First-principles data

indium gallium zinc oxide (InGaZnO4) (space group P2/m), Zn on the Ga site (Zn_{Ga}), cation-ordered cell, M = 1 μB at charge 0, M = 0 μB at charge -1 by DD-r²SCAN -> (0/−) CTL above the VBM 1.27 eV, (0/−) CTL below the CBM 2.81 eV
clean Ru(0001), reaction MoCl5 → MoCl4* + Cl* at a full inhibitor layer of pyridine (bound by pyridine → pyridine*; 2.5 per nm²), 1.57 nm² supercell by optB88-vdW//r²SCAN+rVV10 (remark: not checked against measurements; includes a rearrangement of the surface; the inhibitors move aside, over an unknown barrier) -> transition-state level, with the zero of energy at the separated reactants -3.82 eV, change in transition-state energy due to the inhibitor (inhibited − uninhibited, most favorable site on each) 1.13 eV, reaction energy from the separated reactants to the adsorbed products -4.13 eV
amorphous Si3N4 with 4.3 NH2 and 4.3 NH per nm², carrying the product of N-H* + Mo(NtBu)2(NMe2)2 → N-Mo(NtBu)2(NMe2)* + HNMe2, reaction Mo(NtBu)2(NMe2)* + H2 → MoH(NtBu)(NHtBu)(NMe2)*, in-plane cell area 2.33 nm², pressure of the gas 10 Pa by transition-state theory on rev-vdW-DF2//r²SCAN+rVV10 (remark: not checked against measurements; its edge-sharing tetrahedra may be unusually reactive; one patch of a glass that a learned potential made; the slab has a lower form; with estimated vibrations) -> common logarithm of the forward reaction rate coefficient (per second, from the adsorbed state) at 250 °C -1.6
α-Al2O3, P-for-Al substitution (P_{Al}), using elemental reference phases for the atomic chemical potentials by rev-vdW-DF2 with HSE06 band edges (remark: not checked against measurements) -> formation energy (E_F = E_g/2) 6.20 eV, stable charge state q at midgap E_F 2 e
2H-MoS2 (space group P63/mmc), interstitial H (H_{i}), 2H polytype, at the measured lattice, charge -1, Cs symmetry, local vibrational mode: the 3rd highest of 3, a bend or wag of H across its bond to S by r2SCAN -> mode kinetic energy fraction on the defect H 0.97, fractional contribution to the kinetic energy of the mode from one sulfur atom located 1.43 Å from the defect hydrogen 0.02, vibration angle of the defect's H atom with respect to the c-axis 87 °
methylated a-SiO2 (SiOCH model) with 2.8 Si-CH3 and 1.4 OH per nm², bis(acetylacetonato)dicarbonylruthenium adsorbed, in-plane cell area 1.45 nm², pressure of the gas 10 Pa by transition-state theory on r²SCAN+rVV10 (remark: not checked against measurements; one patch of a glass that a learned potential made; the slab may have a lower form) -> log10 θ_mol,eq (fractional, non-reactive) at 250 °C -6.3
Cu adatom on Al/Cu-terminated D513 Cu2Al3(10-10), without reconstruction, thermodynamically most stable termination by RPBE + transition-state theory with r²SCAN vibrations (remark: the same calculation in r2SCAN missed its lab check on pure metals' adatoms; its lowest form is Cu on Al's site plus Al adatom; a lower form of the defect may exist; this ideal face wouldn't be stable in equilibrium) -> log10 of the defect diffusion coefficient along [010] in cm²/s at 300 °C -8.0, log10 surface mass diffusivity δD [cm³/s], stoichiometric crystal, [010] direction, 100 °C -23.9, log10 surface mass diffusivity δD [cm³/s], stoichiometric crystal, [010] direction, 300 °C -18.9, log10 surface mass diffusivity δD [cm³/s], stoichiometric crystal, [010] direction, 400 °C -17.6
gas-phase reaction SiMe2(OMe)2 → SiMe(OMe)2 + Me by ωB97M(2)//PBE0-D3(BJ) -> bond dissociation enthalpy, ΔH_298 405.8 kJ/mol
zirconium nickel antimonide (ZrNiSb) (space group Pnma), r2SCAN-relaxed structure, b < a < c by r2SCAN -> v_F (Fermi-surface average) 3.47 ×10⁵ m/s
an intermediate of the gas-phase ligand exchange Ti(N(CH3)2)4 + AlH3 → TiH(N(CH3)2)3 + AlH2(N(CH3)2), singlet, with both the old and the new bonds by ωB97X-D3(BJ) -> ΔS(298 K, 1 bar) relative to separated reactants -175.3 J/(mol K), internuclear distance R(Ti–Al) of the additional bond between the two reactant fragments 2.87 Å, Ti–Al Mayer BO (additional inter-reactant bond) 0.19, net charge of the first reactant fragment from Hirshfeld population analysis 0.18 e
antipolar orthorhombic (Pbca) Hf0.5Zr0.5O2 with Al on 6.25% of the cation sites, Y on 6.25% of the cation sites and compensating vacancies on 3.12% of the O sites, stress-free, one quasi-random Hf14Zr14Al2Y2O62 cell by HSE06 on r²SCAN+rVV10 geometries (remark: not checked against measurements) -> offset of the highest occupied level from that of the polar Pca2_1 phase, aligned at the anions -0.04 eV, conduction band minimum relative to that of the polar Pca21 phase (aligned at the anions) 0.27 eV
wurtzite Al0.75Sc0.25N with Mg on 6.25% of the cation sites and compensating vacancies on 2.08% of the N sites, zero stress, one Al33Sc12Mg3N47 special quasirandom structure (SQS) by r2SCAN -> open-circuit longitudinal sound velocity along the c axis 9.09 km s⁻¹
amorphous mixed oxide of indium, gallium and zinc in the atomic proportions 4:1:1, O atom (bonded to 2 Ga and 1 Zn; 2.64 Å from the defect) at an O vacancy holding one H (charge +1; as H on metal; the missing O was bonded to 2 In and 2 Ga; nearest metals Ga at 1.8 Å, Ga at 2.0 Å, In at 2.3 Å, In at 2.4 Å and Ga at 3.4 Å) by HSE06 on r²SCAN geometries (remark: such values missed their lab check; a learned potential made the glass) -> C_Q(¹⁷O) 4.18 MHz
Mg-doped wurtzite ZnO with Mg on 25% of cation sites, filling adjacent (0001) planes one after another, stress-free conditions, Zn36Mg12O48 computational cell, concerted polarization reversal of the whole cell via the layered hexagonal geometry by r2SCAN -> spontaneous polarization P_s (half the switched charge along c) 82.3 μC/cm²
monoclinic HfO2 (space group P21/c), Mg-for-Hf substitution (Mg_{Hf}), charge state 0 by r2SCAN (remark: such values missed their lab check, which had only other elements; the frozen core may make Hf's shifts 10 to 20% too large) -> initial-state chemical shift of the hafnium 4f binding energy for one atom 3.7 Å from the centre of the defect, referenced to the perfect lattice 0.08 eV, initial-state chemical shift of the hafnium 4f binding energy for one atom 3.8 Å from the centre of the defect, referenced to the perfect lattice -0.21 eV
Σ79 (10 7 3)[-111] symmetric tilt grain boundary in bcc W by LAK + Landauer transport (remark: the same calculation in r2SCAN missed its lab check) -> areal resistance 1.56 fΩ m², mean electron reflection probability 53.0 %, Landauer G/A 0.3394 ×10¹⁵ S/m²
gas-phase reaction WBr5 + H2 → WHBr4 + HBr by r²SCAN-D4//ωB97M-V (remark: not checked against measurements; spin-orbit coupling is treated only roughly) -> enthalpy of activation at 298 K (one step, relative to separated reactants) 83.4 kJ/mol
the gas-phase dissociative electron attachment e⁻ + Ru(PhEt)(dmbd) → Ru(dmbd)⁻ + PhEt, PhEt: ethylbenzene, dmbd: 2,3-dimethylbutadiene by ωB97M-V//ωB97X-D3(BJ) (remark: not checked against measurements) -> 0 K thermochemical limit for the reaction 2.88 eV
wurtzite Al0.67Sc0.33N with 16.7% La on the cation sublattice, (0001)-oriented film at -3% biaxial strain, single Al24Sc16La8N48 special quasirandom structure by r2SCAN (remark: the same calculation in r2SCAN+rVV10 missed its lab check) -> high-frequency dielectric constant perpendicular to the c axis 5.82, ε_zz^∞ (z ∥ c) 5.91
unmodified Cu2O (111) surface, ordered monolayer of the thiol C2H6S (R-SH → RS* + H*, R = ethyl, H* on a surface anion), grafting density 3.23 molecules/nm², 1 per simulation cell by optB88-vdW on rev-vdW-DF2 geometries (remark: this kind of calculation missed its lab check; such changes were mostly too negative; a non-stoichiometric surface may be more stable; includes a rearrangement of the surface) -> work function shift ΔΦ on coating (vacuum-level step, excluding band bending) -0.81 eV
formation of Ga(CH2)(CH3)2 and HCl from Ga(CH3)3 and a free Cl atom via gas-phase abstraction by transition-state theory with Eckart tunneling on ωB97M-V//ωB97X-D3(BJ) (remark: overstated, as the saddle lies below the reactants; the pair may be trapped as a complex) -> log10 of the high-pressure-limit rate constant (cm³ molecule⁻¹ s⁻¹) at 100 °C -9.5, log10 of the high-pressure-limit rate constant (cm³ molecule⁻¹ s⁻¹) at 200 °C -9.8, log10 of the high-pressure-limit rate constant (cm³ molecule⁻¹ s⁻¹) at 300 °C -10.0, log10 of the high-pressure-limit rate constant (cm³ molecule⁻¹ s⁻¹) at 400 °C -10.2
tetragonal (P42/nmc) ZrO2 with Ga on 6.25% of the cation sites and Nb on 6.25% of the cation sites, stress-free, one quasi-random Zr28Ga2Nb2O64 cell by LDA (remark: not checked against measurements) -> minimum pseudocubic lattice parameter 5.010 Å, middle pseudocubic lattice parameter 5.018 Å, max(a_pc, b_pc, c_pc) 5.127 Å
Ru–F bond cleavage on electron attachment to gas-phase RuF giving F⁻ and neutral Ru by r²SCAN-D4//ωB97X-D3(BJ) (remark: not checked against measurements; includes a large, rough spin-orbit shift; an atom's spin-orbit lowering may be too small) -> 0 K thermochemical limit for the reaction 1.09 eV
tetragonal (P42/nmc) phase of ZrO2 doped with Co on 3.12% of cation sites, with 1.56% of the O sites vacant for charge compensation, zero stress, one Zr31CoO63 special quasirandom structure (SQS) by LDA (remark: not checked against measurements) -> tr(ε_∞)/3 5.62
OH⁺ + Ga(OH) + 2e⁻ fragmentation channel of gas-phase Ga(OH)2 under electron impact by B2GP-PLYP-D3(BJ)//ωB97X-D3(BJ) (remark: not checked against measurements) -> 0 K thermochemical limit for the reaction 15.09 eV
gas-phase reaction Cu(OtBu) → Cu(OH) + Me2C=CH2 by transition-state theory on r²SCAN-D4//PBE0-D3(BJ) (remark: not checked against measurements; the program warned about an electronic state) -> log10 of the first-order rate coefficient at the high-pressure limit, in s⁻¹, at 200 °C -8.8, log10 of the first-order rate coefficient at the high-pressure limit, in s⁻¹, at 300 °C -4.9, log10 of the first-order rate coefficient at the high-pressure limit, in s⁻¹, at 400 °C -2.1
Si dangling bond (backed by three Si) with added H near the interface of SiO2 on Si(001) (model 3), Si side of interface 2, d = 0.9 Å by HSE06 (remark: one site in one model; shallow levels aren't counted; a lower structure may be missing) -> equilibrium charge state for any Fermi level position in the Si gap 0.00 e
gas-phase dissociative electron attachment e⁻ + Sn(CH2SiMe3)Cl3 → Sn(CH2SiMe3)Cl2 + Cl⁻ by B2GP-PLYP-D3(BJ)//ωB97X-D3(BJ) (remark: not checked against measurements) -> 0 K thermochemical limit for the reaction 0.20 eV
8-formula-unit perovskite SrTiO3 cell containing 1 La and 1 Li in place of Sr atoms, lowest arrangement found, stress-free, space group Amm2 by PBEsol (remark: not checked against measurements) -> ω_min of the optical phonons at Γ (40-atom cell, nonanalytic term excluded) 49 cm⁻¹, maximum optical phonon frequency at Γ (40-atom cell, LO–TO splitting neglected) 821 cm⁻¹
CH3F on 2×1-reconstructed Si0.5Ge0.5(100) with both atoms of each dimer capped by one H, undissociated, 0.82 molecules/nm² by r²SCAN+rVV10 (remark: one random arrangement of the alloy) -> surface preparation energy (distortion to the adsorption geometry) 0.00 eV, E_def(adsorbate) 0.00 eV, adsorbate-surface interaction energy E_int at the adsorbed geometry -0.25 eV, change in nonlocal dispersion energy on adsorption -0.14 eV, ZPE change on adsorption 0.02 eV, maximum adsorbate vibrational wavenumber (harmonic approximation) 3122 cm⁻¹
SiCl2CH3 adsorption on Ru/Si-terminated CsCl-type RuSi(110) by rev-vdW-DF2 (remark: this method missed its lab check) -> energy of formation from CH4(g), SiH4(g), HCl(g) and H2(g) -2.92 eV
Ti(NH3)Cl3* fragmentation step giving TiCl3* + NH3* on a TiN(100) slab with an N/Ti mixed termination by rev-vdW-DF2 -> length of the breaking Ti-N bond in the transition state 3.86 Å, imaginary frequency of the transition state (magnitude, rigid slab) 170 cm⁻¹, net Bader charge of the adsorbate at the transition state -0.47 e, zero-point energy correction to the forward activation energy -0.06 eV